{"compound": "Sc5InN6", "space_group": "C2/m", "method": "PW91", "calculated band gap [eV]": 0.74}
{"compound": "Pb3ZrSn2O9", "space_group": "Cmmm", "method": "HSE", "calculated band gap [eV]": 3.79}
{"compound": "RuAu4", "space_group": "R-3m", "method": "GGA-PBE", "calculated band gap [eV]": 0.00}
{"compound": "Mg2SnGeO6", "space_group": "R3", "method": "r²SCAN", "calculated band gap [eV]": 3.63}